Calculated properties

Q: What does ωB97X-D3(BJ) give for gaseous VF3 (name: vanadium trifluoride)?
A: The energy of zero-point vibrations is 0.161 eV.

Q: What does ωB97X-D3(BJ) give for gaseous MoCl5(NHMe2)⁻ (triplet, anion of: pentachloro(dimethylamine)molybdenum)?
A: The energy of zero-point vibrations is 2.812 eV.

Task: estimate the ωB97X-D3(BJ) result for gaseous InMe2Et (name: ethyldimethylindium).
Answer: energy of zero-point vibrations 3.679 eV

Task: estimate the ωB97X-D3(BJ) result for gaseous SiEt(NMe2)3 (name: tris(dimethylamino)(ethyl)silane).
Answer: energy of zero-point vibrations 8.632 eV

Q: What does ωB97X-D3(BJ) give for gaseous Hf(NMe2)3(OH)⁻ (doublet, anion of: tris(dimethylamido)(hydroxo)hafnium) (remark: more diffuse functions might bind the anion more; the ion is at best metastable)?
A: The energy of zero-point vibrations is 6.963 eV.

Task: estimate the ωB97X-D3(BJ) result for gaseous SnHEt (name: ethylhydridotin).
Answer: energy of zero-point vibrations 1.896 eV

Task: estimate the ωB97X-D3(BJ) result for gaseous Zr(NMe2)2 (name: bis(dimethylamido)zirconium) (remark: a ground state's spin is unsure).
Answer: energy of zero-point vibrations 4.443 eV

Task: estimate the ωB97X-D3(BJ) result for gaseous Sb(OMe)2 (name: dimethoxoantimony).
Answer: energy of zero-point vibrations 2.269 eV

Q: What does ωB97X-D3(BJ) give for gaseous Sr(allyl)2⁺ (doublet, cation of: bis(allyl)strontium)?
A: The energy of zero-point vibrations is 3.714 eV.

Q: What does ωB97X-D3(BJ) give for gaseous SeHBr⁻ (doublet, anion of: bromohydridoselenium)?
A: The energy of zero-point vibrations is 0.187 eV.

Task: estimate the ωB97X-D3(BJ) result for gaseous NFCl (name: chlorofluoronitrogen).
Answer: energy of zero-point vibrations 0.139 eV

Q: What does ωB97X-D3(BJ) give for gaseous MoH2Cl4⁺ (doublet, in loosely held pieces, cation of: tetrachlorodihydridomolybdenum)?
A: The energy of zero-point vibrations is 0.490 eV, the lowest harmonic vibrational wavenumber is 53 cm-1 and the max. harmonic vib. freq. is 4390 cm-1.

Task: estimate the ωB97X-D3(BJ) result for gaseous GeH2Br (name: bromogermyl radical).
Answer: energy of zero-point vibrations 0.413 eV

Q: What does ωB97X-D3(BJ) give for gaseous HfCp2Cl⁺ (singlet, cation of: chlorobis(cyclopentadienyl)hafnium)?
A: The energy of zero-point vibrations is 4.689 eV.

Q: What does ωB97X-D3(BJ) give for gaseous WCl(OH) (name: chloro(hydroxo)tungsten) (remark: a ground state's spin is unsure)?
A: The energy of zero-point vibrations is 0.389 eV, the lowest harmonic vibrational wavenumber is 46 cm-1 and the max. harmonic vib. freq. is 3965 cm-1.

Q: What does ωB97X-D3(BJ) give for gaseous WH5⁺ (triplet, rearranged, cation of: tungsten pentahydride)?
A: The energy of zero-point vibrations is 0.991 eV, the lowest harmonic vibrational wavenumber is 223 cm-1 and the max. harmonic vib. freq. is 3198 cm-1.

Task: estimate the ωB97X-D3(BJ) result for gaseous ZrCl3(NMe2)⁺ (doublet, cation of: trichloro(dimethylamido)zirconium) (remark: a structure keeps a stray imaginary mode).
Answer: energy of zero-point vibrations 2.287 eV

Task: estimate the ωB97X-D3(BJ) result for gaseous TiCl3(NSi2H6)⁺ (doublet, cation of: trichloro(disilylamido)titanium) (remark: the ion is at best metastable).
Answer: energy of zero-point vibrations 1.651 eV

Task: estimate the ωB97X-D3(BJ) result for gaseous AlH3(AsH3) (name: (arsine)trihydridoaluminium).
Answer: energy of zero-point vibrations 1.222 eV, lowest harmonic vibrational wavenumber 114 cm-1 and max. harmonic vib. freq. 2344 cm-1

Task: estimate the ωB97X-D3(BJ) result for gaseous Ga(OMe)3⁺ (doublet, rearranged, cation of: trimethoxogallium).
Answer: energy of zero-point vibrations 3.380 eV

Task: estimate the ωB97X-D3(BJ) result for gaseous Ti(NEt2)⁻ (triplet, anion of: (diethylamido)titanium).
Answer: energy of zero-point vibrations 3.741 eV

Q: What does ωB97X-D3(BJ) give for gaseous SiMe2(SMe)⁺ (singlet, cation of: (methanethiolato)dimethylsilicon)?
A: The energy of zero-point vibrations is 3.102 eV.

Task: estimate the ωB97X-D3(BJ) result for gaseous Hf(NH2) (name: amidohafnium).
Answer: energy of zero-point vibrations 0.630 eV

Q: What does ωB97X-D3(BJ) give for gaseous HfH(NMe2)3⁺ (doublet, cation of: tris(dimethylamido)hydridohafnium)?
A: The energy of zero-point vibrations is 6.833 eV.

Q: What does ωB97X-D3(BJ) give for gaseous In(OiPr)2 (name: diisopropoxoindium)?
A: The energy of zero-point vibrations is 5.326 eV.

Q: What does ωB97X-D3(BJ) give for gaseous SeOF⁻ (singlet, anion of: fluorooxoselenium)?
A: The energy of zero-point vibrations is 0.102 eV.

Task: estimate the ωB97X-D3(BJ) result for gaseous GeBrI⁻ (doublet, anion of: bromoiodogermylene).
Answer: energy of zero-point vibrations 0.031 eV

Task: estimate the ωB97X-D3(BJ) result for gaseous SnCl4(SMe2)⁺ (doublet, in loosely held pieces, cation of: tetrachloro(dimethyl sulfide)tin).
Answer: energy of zero-point vibrations 2.224 eV

Q: What does ωB97X-D3(BJ) give for gaseous Mg(tBu)Cl⁻ (doublet, anion of: (tert-butyl)chloromagnesium)?
A: The energy of zero-point vibrations is 3.272 eV.

Task: estimate the ωB97X-D3(BJ) result for gaseous nBuSH⁻ (doublet, in loosely held pieces, anion of: 1-butanethiol) (remark: the ion is at best metastable).
Answer: energy of zero-point vibrations 3.386 eV

Task: estimate the ωB97X-D3(BJ) result for gaseous As(CF3)2⁺ (singlet, rearranged, cation of: bis(trifluoromethyl)arsenic).
Answer: energy of zero-point vibrations 0.759 eV

Task: estimate the ωB97X-D3(BJ) result for gaseous SiEtF3⁺ (doublet, cation of: ethyltrifluorosilane).
Answer: energy of zero-point vibrations 1.955 eV